Computed values

Calculations on strontium lutetium tungsten oxide (Sr2LuWO6) [C2/m] (shear strain of +2.25% between the [100] and [010] directions) with MS1 yield a density of states within about 0.2 eV of the Fermi level of 0.348 states/eV per atom. With optB86b-vdW, we obtain for intermetallic V5Ir [Cmmm] a density of states within about 0.2 eV of the Fermi level of 0.799 states/eV per atom. With DFT-HSE06, we obtain for scandium rhodium copper silicide (ScRhCuSi) [F-43m] a density of states within about 0.2 eV of the Fermi level of 0.417 states/eV per atom and a mean Fermi velocity of 5.561 10⁵ m/s. With optB88-vdW, we obtain for intermetallic Pt2Co3 [R-3m] a density of states within about 0.2 eV of the Fermi level of 1.020 states/eV per atom, a spin polarisation near the Fermi level of -64.32 % and a largest spin moment on one atom of 1.810 μB. With rev-vdW-DF2, we obtain for iron nickel telluride (FeNi2Te4) [C2/m] a density of states within about 0.2 eV of the Fermi level of 0.840 states/eV per atom. Calculations on intermetallic Fe2CoNi3 [P2/m] with DFT-PBEsol yield a density of states within about 0.2 eV of the Fermi level of 0.770 states/eV per atom, a spin polarisation near the Fermi level of -55.93 % and a largest spin moment on one atom of 2.594 μB. Calculations on Zr2AlN [R-3m] with PBEsol+SOC yield a density of states within about 0.2 eV of the Fermi level of 0.373 states/eV per atom. With DFT-HSE06, we obtain for intermetallic FeCu2Al4 [I4/mmm] a density of states within about 0.2 eV of the Fermi level of 0.361 states/eV per atom. With HSE12s, we obtain for intermetallic Ti2CuSn [P4/mmm] a density of states within about 0.2 eV of the Fermi level of 0.677 states/eV per atom, a mean Fermi velocity of 3.454 10⁵ m/s, a shear modulus (Hill average) of 53.85 GPa, a Young's modulus (Hill average) of 140.3 GPa, an elastic constant C11 of 157.3 GPa and an elastic constant C12 of 79.33 GPa. With DFT-r2SCAN, we obtain for tungsten boride (W2B) [I4/mcm] ((110) biaxial strain, ε∥ = +1.5%, ε⊥ = 0) a density of states within about 0.2 eV of the Fermi level of 0.538 states/eV per atom, an energy relative to the unstrained cell of 13.35 meV/atom and a mean in-plane stress, positive in tension of 11.27 GPa. With HSE12s, we obtain for intermetallic CaZn [Pm-3m] a density of states within about 0.2 eV of the Fermi level of 0.630 states/eV per atom and a mean Fermi velocity of 7.308 10⁵ m/s. Calculations on Hf2ZrSe4Te2 [P3m1] (2 GPa) with rVV10 yield a density of states within about 0.2 eV of the Fermi level of 0.238 states/eV per atom. Calculations on calcium manganese oxide (Ca2MnO3) [Immm] with DFT-PBEsol yield a density of states within about 0.2 eV of the Fermi level of 0.142 states/eV per atom, a spin polarisation near the Fermi level of -25.94 % and a largest spin moment on one atom of 2.607 μB. Calculations on intermetallic NiIr2 [P-3m1] (using the RuIr2 cell parameters) with optB88-vdW yield a density of states within about 0.2 eV of the Fermi level of 1.434 states/eV per atom, a mean Fermi velocity of 3.640 10⁵ m/s, a spin polarisation near the Fermi level of -17.97 % and a largest spin moment on one atom of 0.351 μB. With HSEsol+SOC, we obtain for ordered Mg0.5Zn0.5Zr [P4mm] a density of states within about 0.2 eV of the Fermi level of 0.611 states/eV per atom and a mean Fermi velocity of 4.125 10⁵ m/s. With DFT (LDA), we obtain for anti-CdI2-type W2C a density of states within about 0.2 eV of the Fermi level of 0.475 states/eV per atom and a mean Fermi velocity of 6.780 10⁵ m/s. Calculations on intermetallic LaY2In [Pmm2] with MS-PBEl yield a density of states within about 0.2 eV of the Fermi level of 1.349 states/eV per atom and a mean Fermi velocity of 2.392 10⁵ m/s. Calculations on VReS3Se [P3m1] with vdW-DF2 (remark: doubtful: a missing or small moment may come from starting with too little spin, or none) yield a density of states within about 0.2 eV of the Fermi level of 1.119 states/eV per atom. With DFT-PBEsol, we obtain for intermetallic MgPt2In [I4/mmm] a density of states within about 0.2 eV of the Fermi level of 0.234 states/eV per atom and a mean Fermi velocity of 10.42 10⁵ m/s. Calculations on scandium gallium oxide (Sc6Ga2O) [Fm-3m] with DFT-r2SCAN (remark: doubtful: the average over energy may be far from the value at the Fermi level itself, and can even change the other way) yield a density of states within about 0.2 eV of the Fermi level of 1.055 states/eV per atom. With DFT (LDA), we obtain for palladium silver carbide (PdAgC2) [P63/mmc] (using the PdAgO2 cell parameters) a density of states within about 0.2 eV of the Fermi level of 0.860 states/eV per atom. With r²SCAN+D3(BJ), we obtain for Hg2STe [R3m] a density of states within about 0.2 eV of the Fermi level of 0.064 states/eV per atom. Calculations on ordered Zr0.5Ti1.5N [Amm2] with r²SCAN+D3(BJ) yield a density of states within about 0.2 eV of the Fermi level of 0.458 states/eV per atom. With optB86b-vdW, we obtain for titanium silicide (Ti2Si) [I4/mcm] a density of states within about 0.2 eV of the Fermi level of 0.523 states/eV per atom. Calculations on hafnium tantalum gallium carbide (HfTaGaC) [P-3m1] (under biaxial strain of +1% in the (11-20) plane) with DFT-PBEsol yield a density of states within about 0.2 eV of the Fermi level of 0.281 states/eV per atom, an energy relative to the unstrained cell of 3.328 meV/atom and a mean in-plane stress, positive in tension of 3.571 GPa. With DFT-r2SCAN, we obtain for CaNiGeH [P4/nmm] a density of states within about 0.2 eV of the Fermi level of 0.328 states/eV per atom. With DFT-r2SCAN, we obtain for intermetallic PdZn [C2/m] a density of states within about 0.2 eV of the Fermi level of 0.255 states/eV per atom and a mean Fermi velocity of 9.457 10⁵ m/s. With OFR2, we obtain for Sn3Ge2C [I-4m2] (uniaxially strained by -2% along [001]) a density of states within about 0.2 eV of the Fermi level of 0.130 states/eV per atom. Calculations on intermetallic LaAg3Ga [I4mm] with optB86b-vdW yield a density of states within about 0.2 eV of the Fermi level of 0.702 states/eV per atom. With DFT (LDA), we obtain for lanthanum tin oxide (La3SnO) [Pm-3m] (under biaxial strain of -0.8% in the (001) plane) a density of states within about 0.2 eV of the Fermi level of 0.887 states/eV per atom, an energy relative to the unstrained cell of 1.627 meV/atom and a mean in-plane stress, positive in tension of -1.316 GPa. With DFT-HSE06, we obtain for intermetallic Zr3PdCu2Al3 [P-62m] a density of states within about 0.2 eV of the Fermi level of 0.376 states/eV per atom, a shear modulus (Hill average) of 73.74 GPa, a Young's modulus (Hill average) of 187.0 GPa, an elastic constant C11 of 217.7 GPa, an elastic constant C12 of 80.74 GPa and an elastic constant C13 of 104.2 GPa. Calculations on SnGe4C [I-4m2] (+1.5% biaxial strain in the (001) plane, other dimensions held) with v2-sregTM (remark: doubtful: the average over energy may be far from the value at the Fermi level itself, and can even change the other way) yield a density of states within about 0.2 eV of the Fermi level of 0.191 states/eV per atom.